DFT results

[MACE-MPA-0 (machine-learned potential)] Ru (Im-3m) (remark: doubtful: the cell is unstable against strain in DFT): elastic stiffness constant C11 = 16.38 GPa, elastic stiffness constant C12 = 347.1 GPa, elastic stiffness constant C44 = 150.7 GPa